DFT results

When K2CuAs (Cmcm) is calculated with r2SCAN+rVV10, the lowest Γ-point optical vibrational wavenumber is 66 1/cm and the highest Γ-point phonon frequency including LO–TO splitting is 292 1/cm.

When monoclinic Li₂SnSe₃ (Cc, no. 9) is calculated with r2SCAN+rVV10, the lowest Γ-point optical vibrational wavenumber is 43 1/cm and the highest Γ-point phonon frequency including LO–TO splitting is 398 1/cm.

We ran r2SCAN+rVV10 on rhombohedral Be₂AlF₇ (R3̄, no. 148) and found that its lowest Γ-point optical vibrational wavenumber is 120 1/cm and its highest Γ-point phonon frequency including LO–TO splitting is 983 1/cm.

When tetragonal NaAlI₄ (sodium tetraiodoaluminate) (I4̄, no. 82) is calculated with r2SCAN+rVV10, the lowest Γ-point optical vibrational wavenumber is 23 1/cm and the highest Γ-point phonon frequency including LO–TO splitting is 357 1/cm.

When trigonal NaAg₃Sc₄S₈ (P3̄m1, no. 164) is calculated with r2SCAN+rVV10, the lowest Γ-point optical vibrational wavenumber is 33 1/cm and the highest Γ-point phonon frequency including LO–TO splitting is 387 1/cm.

We ran r2SCAN on rhombohedral PbGeS₂ (R3̄m, no. 166) and found that its lowest Γ-point optical vibrational wavenumber is -111 1/cm and its highest zone-centre vibrational wavenumber excluding the longitudinal-optical (LO) shift is 242 1/cm.

When PdSeO3 (P21/m) is calculated with r2SCAN+rVV10, the lowest Γ-point optical vibrational wavenumber is 102 1/cm and the highest Γ-point phonon frequency including LO–TO splitting is 806 1/cm.

We ran r2SCAN+rVV10 on tetragonal Rb₂SbCl₅ (I4mm, no. 107) and found that its lowest Γ-point optical vibrational wavenumber is 28 1/cm, its highest Γ-point phonon frequency including LO–TO splitting is 362 1/cm and its average frequency of the IR-active modes is 67 1/cm.

When HgZn2S3 (P61) is calculated with r2SCAN+rVV10, the lowest Γ-point optical vibrational wavenumber is 26 1/cm and the highest Γ-point phonon frequency including LO–TO splitting is 339 1/cm.

When antifluorite magnesium silicide is calculated with r2SCAN+rVV10, the lowest Γ-point optical vibrational wavenumber is 267 1/cm and the highest Γ-point phonon frequency including LO–TO splitting is 356 1/cm.

When trigonal NaYMgSb₂ (P3m1, no. 156) is calculated with r2SCAN+rVV10, the lowest Γ-point optical vibrational wavenumber is 86 1/cm, the highest Γ-point phonon frequency including LO–TO splitting is 235 1/cm and the average frequency of the IR-active modes is 130 1/cm.

When monoclinic Lu₂AgCuTe₄ (Cm, no. 8) is calculated with r2SCAN+rVV10, the lowest Γ-point optical vibrational wavenumber is 40 1/cm and the maximum phonon frequency ω_max is 172 1/cm.

We ran r2SCAN+rVV10 on tetragonal NaPa₂TaO₈ (I4̄2m, no. 121) and found that its lowest Γ-point optical vibrational wavenumber is 12 1/cm and its highest Γ-point phonon frequency including LO–TO splitting is 768 1/cm.

When δ-YH2 (Fm-3m) is calculated with r2SCAN, the lowest Γ-point optical vibrational wavenumber is 924 1/cm and the highest zone-centre vibrational wavenumber excluding the longitudinal-optical (LO) shift is 1131 1/cm.

We ran r2SCAN+rVV10 on Ba2As (I4/mmm) and found that its lowest Γ-point optical vibrational wavenumber is -28 1/cm and its highest zone-centre vibrational wavenumber excluding the longitudinal-optical (LO) shift is 143 1/cm.

We ran r2SCAN+rVV10 on CsBiS2 (R-3m) and found that its lowest Γ-point optical vibrational wavenumber is 41 1/cm, its highest Γ-point phonon frequency including LO–TO splitting is 265 1/cm and its average frequency of the IR-active modes is 56 1/cm.

When CdAu2Se4 (P-4) is calculated with r2SCAN+rVV10, the lowest Γ-point optical vibrational wavenumber is 32 1/cm and the highest Γ-point phonon frequency including LO–TO splitting is 232 1/cm.

When LuAgS2 (I41md) is calculated with r2SCAN+rVV10, the lowest Γ-point optical vibrational wavenumber is 9 1/cm, the highest Γ-point phonon frequency including LO–TO splitting is 324 1/cm and the average frequency of the IR-active modes is 25 1/cm.

We ran r2SCAN+rVV10 on monoclinic ZnGaTeCl₃ (C2/m, no. 12) and found that its lowest Γ-point optical vibrational wavenumber is 21 1/cm and its highest Γ-point phonon frequency including LO–TO splitting is 409 1/cm.

When cubic NaLi₂Sb (Fm3̄m, no. 225) is calculated with r2SCAN+rVV10, the lowest Γ-point optical vibrational wavenumber is 142 1/cm and the highest Γ-point phonon frequency including LO–TO splitting is 315 1/cm.

We ran r2SCAN on antiperovskite La₃InC and found that its lowest Γ-point optical vibrational wavenumber is -257 1/cm and its highest zone-centre vibrational wavenumber excluding the longitudinal-optical (LO) shift is 133 1/cm.

We ran r2SCAN+D4 on orthorhombic DySBr (Pmmn, no. 59) and found that its lowest Γ-point optical vibrational wavenumber is 47 1/cm, its highest Γ-point phonon frequency including LO–TO splitting is 343 1/cm and its lowest principal static relative permittivity is 5.15.

We ran r2SCAN+rVV10 on MgCd2P2 (P-3m1) and found that its lowest Γ-point optical vibrational wavenumber is 82 1/cm, its highest Γ-point phonon frequency including LO–TO splitting is 308 1/cm and its average frequency of the IR-active modes is 158 1/cm.

We ran r2SCAN+rVV10 on monoclinic CoTeCl (C2/m, no. 12) and found that its lowest Γ-point optical vibrational wavenumber is 101 1/cm and its highest Γ-point phonon frequency including LO–TO splitting is 287 1/cm.

We ran r2SCAN+rVV10 on rhombohedral SnP₂S₆ (R3, no. 146) and found that its lowest Γ-point optical vibrational wavenumber is 97 1/cm and its highest Γ-point phonon frequency including LO–TO splitting is 597 1/cm.

We ran r2SCAN+rVV10 on monoclinic AsTeI (C2/m, no. 12) and found that its lowest Γ-point optical vibrational wavenumber is 40 1/cm, its highest Γ-point phonon frequency including LO–TO splitting is 218 1/cm and its average frequency of the IR-active modes is 42 1/cm.

When orthorhombic Li₂AuAlP₂ (Ibam, no. 72) is calculated with r2SCAN+rVV10, the lowest Γ-point optical vibrational wavenumber is -23 1/cm and the highest Γ-point phonon frequency including LO–TO splitting is 454 1/cm.

We ran r2SCAN+rVV10 on defect chalcopyrite zinc gallium telluride and found that its lowest Γ-point optical vibrational wavenumber is 61 1/cm, its highest Γ-point phonon frequency including LO–TO splitting is 226 1/cm and its reciprocal effective permittivity for polarons (1/ε∞ − 1/ε0) is 0.0241.

When hexagonal KAs₄O₆Br (P6/mmm, no. 191) is calculated with r2SCAN+rVV10, the lowest Γ-point optical vibrational wavenumber is 34 1/cm, the highest Γ-point phonon frequency including LO–TO splitting is 810 1/cm and the lowest principal static relative permittivity is 7.93.

We ran r2SCAN on hexagonal SrPt₃Al₂ (P6/mmm, no. 191) and found that its lowest Γ-point optical vibrational wavenumber is 51 1/cm and its highest zone-centre vibrational wavenumber excluding the longitudinal-optical (LO) shift is 374 1/cm.

We ran r2SCAN+rVV10 on KICl2 (P4/mmm) and found that its lowest Γ-point optical vibrational wavenumber is 59 1/cm and its highest Γ-point phonon frequency including LO–TO splitting is 280 1/cm.

We ran r2SCAN+rVV10 on RbB2F7 (Cm) and found that its lowest Γ-point optical vibrational wavenumber is -36 1/cm and its highest Γ-point phonon frequency including LO–TO splitting is 1308 1/cm.